| Compound | Space group | System | Theory | Theoretical band gap [eV] |
|---|---|---|---|---|
| tetragonal NdZn2Ge2 | I4/mmm, #139 | external pressure of 0.5 GPa | GGA-PBE | 0.00 |